{"compound": "Cd5MnBr12", "space_group": "No. 12", "method": "r2SCAN+U+rVV10", "mean Mn spin magnetic moment including the spin polarization it induces [Bohr magnetons]": 5}
{"compound": "Ba2LaWO6", "space_group": "No. 14", "method": "r2SCAN+U", "convex hull distance ΔE_hull [meV atom⁻¹]": 32, "density ρ [g/cc]": 7.17}
{"compound": "Ba6Ir5O16", "space_group": "No. 64", "method": "DFT (r2SCAN)", "formation energy per atom [eV/atom]": -1.92}
{"compound": "full-Heusler Co2MnSb", "method": "DFT (r2SCAN)", "bulk elastic modulus [GPa]": 182}
{"compound": "Cs3AsO4", "space_group": "No. 62", "method": "hybrid DFT (HSE06)", "calculated direct gap E_g^dir [eV]": 5.15, "calculated E_g^SOC [eV]": 5.15}
{"compound": "BaSr2Te3", "space_group": "No. 164", "method": "r2SCAN+rVV10", "absolute value of the nuclear quadrupole coupling constant of strontium [MHz]": 2.61, "frequency of the uppermost Sr NQR line [MHz]": 0.435}
{"compound": "TlPmCdCl6", "space_group": "No. 163", "method": "hybrid DFT (HSE06)", "remark": "4f levels left out", "calculated direct gap E_g^dir [eV]": 4.57, "calculated E_g^SOC [eV]": 4.54, "calculated lowest direct energy gap with spin–orbit effects [eV]": 4.54}
{"compound": "Sr4Pt2Ag", "space_group": "No. 8", "method": "DFT (r2SCAN)", "unscreened plasma frequency [eV]": 2.34, "√⟨v_F²⟩ [×10⁵ m/s]": 4.45, "resistivity–mean free path product (ρλ) [×10⁻¹⁶ Ω m²]": 43.2, "smallest intraband plasma frequency [eV]": 1.71, "maximum plasma frequency [eV]": 2.84, "ρλ along the most favorable axis [×10⁻¹⁶ Ω m²]": 29.9}
{"compound": "TiCoB", "space_group": "Pnma", "method": "DFT (r2SCAN)", "average Bader charge of Ti [e]": 1.51, "average Bader charge of Co [e]": -0.49, "average Bader charge of B [e]": -1.01}
{"compound": "Ca2MgZn3Ge4", "space_group": "No. 115", "method": "DFT (r2SCAN)", "absolute value of the nuclear quadrupole coupling constant of magnesium [MHz]": 3.76, "frequency of the uppermost Mg NQR line [MHz]": 1.13}
{"compound": "(H3O)SO3Cl", "space_group": "No. 62", "method": "r2SCAN+rVV10", "hole mass along the a-axis [m_0]": 4.3, "effective hole mass parallel to b [m_0]": 5.4, "hole eff. mass (c direction) [m_0]": 9.2}
{"compound": "K3Na2HgF9", "space_group": "No. 164", "method": "DFT (r2SCAN)", "E_VBM − E_VBM(opposite spin) [eV]": 0.10, "onset of opposite-spin states above the bottom of the conduction band [eV]": 4.59}
{"compound": "BaAgAlF6", "space_group": "No. 149", "method": "r2SCAN+SOC", "valence-band spin splitting [meV]": 0.00, "CB spin splitting [meV]": 0.00}
{"compound": "NiAuSn6", "space_group": "R-3", "method": "DFT (r2SCAN)", "unscreened plasma energy of the conduction electrons [eV]": 5.51, "smallest principal Drude plasma energy ħω_p [eV]": 5.40, "lowest volume plasmon energy E_p [eV]": 13.20, "localized surface plasmon resonance quality factor −ε_1/ε_2 at 633 nm": 1.3, "absorptance averaged over the solar spectrum in the opaque limit [%]": 20, "visible transmittance T_vis at a film thickness of 10 nm [%]": 14}
{"compound": "W2Mo5Cr", "space_group": "No. 10", "method": "DFT (r2SCAN)", "density of states at the Fermi level with spin-orbit coupling [per eV per atom]": 0.43}
{"compound": "TiVS3", "space_group": "P21/m", "method": "DFT (r2SCAN)", "unscreened plasma frequency [eV]": 0.88, "√⟨v_F²⟩ [×10⁵ m/s]": 1.63, "resistivity–mean free path product (ρλ) [×10⁻¹⁶ Ω m²]": 115, "smallest intraband plasma frequency [eV]": 0.50, "maximum plasma frequency [eV]": 1.23, "ρλ along the most favorable axis [×10⁻¹⁶ Ω m²]": 62.1}
{"compound": "ScTiCuZn", "space_group": "No. 216", "method": "DFT (r2SCAN)", "interband ε_2 at 3 eV": 11, "interband ε_2 at 5 eV": 6.4}
{"compound": "Sc5Si2Se2", "space_group": "No. 64", "method": "DFT (r2SCAN)", "unscreened plasma frequency [eV]": 2.01, "√⟨v_F²⟩ [×10⁵ m/s]": 2.27, "resistivity–mean free path product (ρλ) [×10⁻¹⁶ Ω m²]": 30.1, "smallest intraband plasma frequency [eV]": 1.87, "maximum plasma frequency [eV]": 2.14, "ρλ along the most favorable axis [×10⁻¹⁶ Ω m²]": 27.1}
{"compound": "Fe2Ni8Sn", "space_group": "No. 12", "method": "DFT (r2SCAN)", "average Bader charge of Fe [e]": 0.46, "average Bader charge of Ni [e]": -0.18, "average Bader charge of Sn [e]": 0.48}
{"compound": "Co5AuS8", "space_group": "F-43m", "method": "DFT (r2SCAN)", "unscreened plasma energy of the conduction electrons [eV]": 1.79, "lowest volume plasmon energy E_p [eV]": 22.74, "absorptance averaged over the solar spectrum in the opaque limit [%]": 57, "visible transmittance T_vis at a film thickness of 10 nm [%]": 30, "average interband ε₂ between 800 and 2500 nm": 17}
{"compound": "Ca3Zn2Sb4", "space_group": "C2/m", "method": "r2SCAN+rVV10", "electronic density of states at the Fermi level N(E_F) [per eV per atom]": 0.39}
{"compound": "Y2Pd4Al3", "space_group": "Cmce", "method": "DFT (r2SCAN)", "(ρλ)_max (worst transport axis) [×10⁻¹⁶ Ω m²]": 20.4}
{"compound": "ReBrCl3", "space_group": "No. 12", "method": "r2SCAN+rVV10", "effective electron mass along a* [m_0]": 2.5, "electron mass parallel to the c-axis [m_0]": 2.6, "conduction-band effective mass along b [m_0]": 9.0}
{"compound": "LaYIn2Se4", "space_group": "No. 10", "method": "r2SCAN+SOC", "valence-band spin splitting [meV]": 0.00, "valence-band spin-splitting coefficient α [eV Å]": 0.00, "CB spin splitting [meV]": 0.00, "linear spin-splitting coefficient of the conduction band [eV Å]": 0.00}
{"compound": "La4O4Se3", "space_group": "No. 38", "method": "DFT (r2SCAN)", "C11 [GPa]": 146, "C12 [GPa]": 46.3, "C13 [GPa]": 46.8, "C22 [GPa]": 170, "C23 [GPa]": 60.3, "C33 [GPa]": 117}
{"compound": "Na2Cu2CrTe4", "space_group": "No. 12", "method": "DFT (r2SCAN)", "Bader volume averaged over Na sites [Å³]": 10.4, "Bader volume averaged over Cu sites [Å³]": 14.8, "Bader volume averaged over Cr sites [Å³]": 12.5, "Bader volume averaged over Te sites [Å³]": 39.6}
{"compound": "V2MoPt", "space_group": "No. 123", "method": "DFT (r2SCAN)", "electronic density of states at the Fermi level N(E_F) [per eV per atom]": 0.88}
{"compound": "Mg5Pd4Al", "space_group": "No. 123", "method": "DFT (r2SCAN)", "interband ε_2 at 3 eV": 7.7, "interband ε_2 at 5 eV": 3.6}
{"compound": "Mn2Co4Zn2C", "space_group": "No. 139", "method": "DFT (r2SCAN)", "volume per atom [Å³ per atom]": 11.2}
{"compound": "(NO)(BrOF4)", "space_group": "No. 62", "method": "r2SCAN+rVV10 shifted to the HSE06 gap", "direct optical absorption onset E_onset at 1 μm⁻¹ [eV]": 4.28, "calculated absorption onset energy minus bandgap [eV]": 0.07, "direct optical absorption onset E_onset at 10 μm⁻¹ [eV]": 4.34, "α at 589 nm (direct transitions only) [per μm]": 0.00, "η_max of an ideal 0.5 μm thick solar cell (direct transitions only) [%]": 0.0}
{"compound": "LaMgSn2", "space_group": "No. 121", "method": "DFT (r2SCAN)", "absorption cross section per particle volume (C_abs/V) for a small sphere immersed in water, 400 to 700 nm [μm²/μm³]": 12, "absorption cross section per particle volume (C_abs/V) for a small sphere immersed in water, 700 to 1350 nm [μm²/μm³]": 3.3}
{"compound": "Ac2FeRhO6", "space_group": "No. 14", "method": "r2SCAN+U", "Fe 3d orbital occupancy per atom": 5.7, "normalized first moment of the occupied Fe 3d projected density of states about the VBM [eV]": -6.50, "Rh 4d orbital occupancy per atom": 7.2, "normalized first moment of the occupied Rh 4d projected density of states about the VBM [eV]": -2.38, "Ac 6d orbital occupancy per atom": 1.1, "normalized first moment of the occupied Ac 6d projected density of states about the VBM [eV]": -3.93}